Q: What does HSE give for N at the O position in Cs<sub>2</sub>MoOCl<sub>5</sub> in I4mm (substitution level 1/4) (remark: doubtful)?
A: The calculated largest spacing between adjacent energy levels near the Fermi level is 1.734 eV.